{"formula": "Ba3O7Sn2", "sg": "No. 139", "xc": "DFT (PBEsol)", "low-frequency dielectric constant (at 0 K)": 20.0}